{"formula": "LiYSe₂", "sg": "I4₁/amd", "xc": "HSE06", "remark": "without LO-TO splitting", "top zone-centre optical mode [cm-1]": 194}
{"formula": "La₃YSc₂Se₃S₃", "sg": "Cm", "case": "constrained to the La₃YLu₂Se₃S₃ lattice", "xc": "PET-OMAD-S (machine-learned potential)", "remark": "without LO-TO splitting", "top zone-centre optical mode [cm-1]": 279}
{"formula": "L12 NbRu₃", "sg": "Pm3̄m", "xc": "PBEsol", "remark": "without LO-TO splitting", "top zone-centre optical mode [cm-1]": 209}
{"formula": "triclinic CaGe₂O₅", "case": "(100) biaxial strain, ε_∥ = +2%, ε_⊥ = 0", "xc": "rigid-ion Morse (force field)", "remark": "without LO-TO splitting", "top zone-centre optical mode [cm-1]": 912}
{"formula": "ScGe₂", "sg": "Cmcm", "case": "(001) in-plane biaxial strain of -1%", "xc": "HSE06", "remark": "without LO-TO splitting", "top zone-centre optical mode [cm-1]": 286}
{"formula": "In₅Al₃P₈", "sg": "Cm", "xc": "r2SCAN", "remark": "without LO-TO splitting", "top zone-centre optical mode [cm-1]": 434}
{"formula": "MgZnAl", "sg": "F-43m", "xc": "PBEsol", "remark": "without LO-TO splitting", "top zone-centre optical mode [cm-1]": 247}
{"formula": "W₂NiB₂", "sg": "Immm", "xc": "PET-OMAD-S (machine-learned potential)", "remark": "without LO-TO splitting", "top zone-centre optical mode [cm-1]": 666}
{"formula": "Ta2HfC2Si", "sg": "I4mm", "case": "on the lattice of Ta2NbC2Si", "xc": "PET-MAD-S 1.6 (machine-learned potential)", "remark": "without LO-TO splitting", "top zone-centre optical mode [cm-1]": 689}
{"formula": "BiAlF₆", "sg": "R3̄", "case": "under 12 GPa", "xc": "PET-MAD-S 1.6 (machine-learned potential)", "remark": "without LO-TO splitting", "top zone-centre optical mode [cm-1]": 641}
{"formula": "HfTa₂WO₁₀", "sg": "P4", "case": "constrained to the HfV₂WO₁₀ lattice", "xc": "PET-OMat-S (machine-learned potential)", "remark": "without LO-TO splitting", "top zone-centre optical mode [cm-1]": 998}
{"formula": "TaVGa", "sg": "Imma", "case": "(100) in-plane biaxial strain of +0.5%", "xc": "PBEsol", "remark": "without LO-TO splitting", "top zone-centre optical mode [cm-1]": 402}
{"formula": "Y₃Ru₂Au", "sg": "P4/mmm", "case": "under uniaxial strain of +3% in the [100] direction, other dimensions fixed", "xc": "PBEsol", "remark": "without LO-TO splitting", "top zone-centre optical mode [cm-1]": 208}
{"formula": "chalcopyrite CdSiAs₂", "xc": "B3LYP+SOC", "remark": "without LO-TO splitting", "top zone-centre optical mode [cm-1]": 372}
{"formula": "C₃IN", "sg": "P2₁/m", "case": "under 3 GPa", "xc": "LDA", "remark": "without LO-TO splitting", "top zone-centre optical mode [cm-1]": 2283}
{"formula": "GaAl2Sb3", "sg": "P3m1", "case": "at 6 GPa", "xc": "PBEsol", "remark": "without LO-TO splitting", "top zone-centre optical mode [cm-1]": 358}
{"formula": "Hf₃Au₆Zn₂Ga", "sg": "Immm", "case": "constrained to the Hf₃Rh₆Zn₂Ga lattice", "xc": "MACE-MPA-0 (machine-learned potential)", "remark": "without LO-TO splitting", "top zone-centre optical mode [cm-1]": 221}
{"formula": "La₄Pt₃O₈", "sg": "I4/mmm", "xc": "r2SCAN", "remark": "without LO-TO splitting", "top zone-centre optical mode [cm-1]": 581}
{"formula": "RbMg₄Sb₃", "sg": "P4/mmm", "case": "under 4 GPa", "xc": "HSE06", "remark": "without LO-TO splitting", "top zone-centre optical mode [cm-1]": 300}
{"formula": "Mg₄Sb₂O", "sg": "I4/mmm", "case": "constrained to the Mg₄Bi₂O lattice", "xc": "HSE06", "remark": "without LO-TO splitting", "top zone-centre optical mode [cm-1]": 360}
{"formula": "Nb₂V₃Fe", "sg": "R3̄m", "case": "(0001) in-plane biaxial strain of +1.5%", "xc": "r2SCAN", "remark": "without LO-TO splitting", "top zone-centre optical mode [cm-1]": 400}
{"formula": "MnCoNiTl", "sg": "F4̄3m", "case": "constrained to the MnCoNiSn lattice", "xc": "PET-OMat-S (machine-learned potential)", "remark": "without LO-TO splitting", "top zone-centre optical mode [cm-1]": 226}
{"formula": "KLiTa₂O₆", "sg": "Pmm2", "xc": "PBEsol", "remark": "without LO-TO splitting", "top zone-centre optical mode [cm-1]": 861}
{"formula": "CaVPt₂Sn", "sg": "I4̄m2", "xc": "HSE06", "remark": "without LO-TO splitting", "top zone-centre optical mode [cm-1]": 230}